Calculated properties

[r2SCAN+D3(BJ)-ATM] Cu3SbTe4(010) surface (Pmn21), 14.6 Å film: E_surf = 0.4 J/m²
[HSE06 hybrid DFT] BiCoRbCl6(11-20) surface (P312), 13.4 Å film: E_surf = 0.1 J/m²
[GGA-PBEsol] CoPt3 (Pm-3m), (111) surface, 11.1 Å film: E_surf = 1.9 J/m²
[vdW-DF3-opt1] In3Te2(11-20) surface (R-3m), 8.6 Å film (remark: doubtful: it includes the strain energy of another functional's geometry): E_surf = 0.4 J/m²
[r2SCAN meta-GGA] ZnBa(110) surface (Pm-3m), 11.3 Å film: E_surf = 0.5 J/m²
[r2SCAN meta-GGA] Zn3MgO4(100) surface (I4/mmm), 8.5 Å film: E_surf = 0.9 J/m²
[HSE06 hybrid DFT] CuFrO(100) surface (Cmcm), 9.1 Å film: E_surf = 0.2 J/m²
[GGA-PBEsol] 2H-NiBaO3(11-20) surface (P63/mmc), 11.2 Å film: E_surf = 0.9 J/m²
[MACE-MPA-0 (machine-learned potential)] Y2Pt2Sn (P4/mbm), (100) surface, 3.8 Å film: E_surf = 1.2 J/m²
[N12-SX] MgCd2Se3 (P-3m1), (11-20) surface, 7.9 Å film (remark: doubtful: it includes the strain energy of another functional's geometry): E_surf = 0.5 J/m²
[r2SCAN meta-GGA] Z-phase CrNbN(101) surface, 5.5 Å film: E_surf = 3.7 J/m²
[r2SCAN meta-GGA] Al4NiLa2Ge2(101) surface (I4/mmm), 8.3 Å film: E_surf = 1.1 J/m²